DFT results

Task: estimate the LDA result for HgZnSeTe [R3m].
Answer: volume 27.2 Å^3/atom

Q: What does PBE give for tetragonal Hf2GeTiO8 [P-4m2]?
A: The heat of formation is -2.76 eV/atom.

Q: What does PBE give for rhombohedral Fe3CrO6 [R3] (-1% biaxial strain in the (0001) plane)?
A: The a-axis lattice constant is 4.967 Å, the cell length c is 13.94 Å, the density ρ is 5.278 g/cm³, the average nearest-neighbor distance is 1.927 Å, the shortest center-to-vertex distance in the Cr coordination polyhedron is 1.923 Å and the distance from Cr to its farthest first-shell neighbor is 2.001 Å.

Q: What does PBEsol give for trigonal PtCu4Co3 [P3m1] (+2.4% biaxial strain in the (0001) plane, other dimensions held)?
A: The theoretical band-gap energy is 0.00 eV.

Task: estimate the PBEsol result for Ba2RuTaO6 [P4/mmm].
Answer: D(E) averaged from about 0.2 eV below to about 0.2 eV above EF 0.317 states/eV per atom, spin polarization near EF -21.22 % and maximum local spin moment 0.696 μB

Q: What does LDA give for rhombohedral AlGaIn2As4 [R3m] (-2.25% uniaxial strain along [0001], other dimensions held)?
A: The strain energy Es is 5.236 meV atom⁻¹ and the uniaxial tensile stress (negative in compression) is -2.968 GPa.

Task: estimate the PBEsol result for orthorhombic Al2TaTi [Amm2] (+2% biaxial strain in the (010) plane).
Answer: distance from Al to its farthest first-shell neighbor 2.915 Å and strain perpendicular to the (010) plane -0.902 %

Q: What does PBEsol give for cesium-I?
A: The elastic constant C44 is 1.48 GPa and the Poisson's ratio νH in the Hill approximation is 0.349.
In experiments on Cs (Im-3m), the C44 is 1.48 GPa (bcc, single crystal, 78 K) and the Poisson's ratio is 0.3 (bcc).

Q: What does PBE give for Cu3PAs [P-6m2] (at 8 GPa)?
A: The D(E) averaged from about 0.2 eV below to about 0.2 eV above EF is 0.710 states/eV per atom.

Q: What does MACE-MPA-0 (machine-learned potential) give for trigonal AlY2LaO6 [P3m1]?
A: The min. optical phonon freq. at Γ (imag. as negative) is -205.4 cm-1.

Q: What does mBJ give for hexagonal HfSiC2 [P63mc]?
A: The average electron effective mass is 0.65 m₀.

Task: estimate the PBEsol result for trigonal Sn3SiGe4 [P3m1] (-2.4% biaxial strain in the (11-20) plane).
Answer: strain energy Es 12.34 meV atom⁻¹ and ⟨σ∥⟩ (tension positive) -2.670 GPa

Task: estimate the PBEsol result for rhombohedral InScO3 [R32] (+1% biaxial strain in the (0001) plane).
Answer: direction-averaged hole mass mh (harmonic mean) 1.480 m₀, strain energy Es 2.396 meV atom⁻¹ and ⟨σ∥⟩ (tension positive) 3.322 GPa

Task: estimate the PBEsol result for tetragonal iron (Fe) [I4/mmm] (-0.8% uniaxial strain along [100]).
Answer: D(E) averaged from about 0.4 eV below to about 0.4 eV above EF 1.292 states/eV per atom and maximum local spin moment 1.559 μB
Experiment gives unstrained Fe (γ, Fm-3m) an ordered moment of 0.7 μB (for Fe, neutron diffraction).

Q: What does PBE+D3(BJ) give for HfZr3S2Se6 [Pm] (+3% uniaxial strain along [010])?
A: The strain energy Es is 7.087 meV atom⁻¹ and the uniaxial tensile stress (negative in compression) is 3.151 GPa.

Task: estimate the PET-OMat-S (machine-learned potential) result for hexagonal AlTaTi2C2 [P63/mmc] (-2.4% biaxial strain in the (0001) plane).
Answer: volume 12.6 Å^3/atom

Q: What does PBE+D3 give for 3C-silicon carbide [F-43m]?
A: The heat of formation is -0.29 eV/atom.
When it is measured, the formation enthalpy is -65.3 kJ/mol (β, cubic, 298 K).

Task: estimate the GW (G₀W₀@PBEsol) result for cubic rubidium calcium fluoride.
Answer: theoretical band-gap energy 10.15 eV
In the lab, it shows a band gap of 10.9 eV.

Task: estimate the PBE result for orthorhombic GeSiO4 [Cmmm] (at 8 GPa).
Answer: distance from Si to its farthest first-shell neighbor 1.798 Å and relative volume change -3.139 %

Task: estimate the PBE result for HgZnGaSb2 [P2/m].
Answer: volume 26.7 Å^3/atom

Q: What does PBEsol give for IrAl3 [C2/m] (on the lattice of NiAl3)?
A: The D(E) averaged from about 0.2 eV below to about 0.2 eV above EF is 0.368 states/eV per atom.

Task: estimate the PBE result for orthorhombic In5P4As [Imm2] (+3% uniaxial strain along [010]).
Answer: a-axis lattice constant 4.247 Å, lattice parameter b 21.87 Å, cell length c 5.903 Å, density ρ 4.682 g/cm³, average nearest-neighbor distance 2.598 Å and shortest center-to-vertex distance in the P coordination polyhedron 2.589 Å

Q: What does PBE+D3(BJ) give for orthorhombic GeSiSb2Cl2 [Pmm2]?
A: The D(E) averaged from about 0.2 eV below to about 0.2 eV above EF is 0.432 states/eV per atom.

Task: estimate the PBEsol result for a 2D sheet of gallium(II) sulfide (GaS) (+3% biaxial strain in its plane).
Answer: average electron effective mass 0.19 m₀